Compound & Symmetry & Theory & E$_{form}$ [eV atom⁻¹] \\
\hline
GaAlN2 & Pmc21 & r2SCAN & -1.14 \\